[DFT-r2SCAN] Zn2TaN3 in Cmc21: ΔEf = -0.69 eV/atom
[MACE-MPA-0 (machine-learned potential)] WV₂B₆ in P6/mmm: ΔEf = -0.54 eV/atom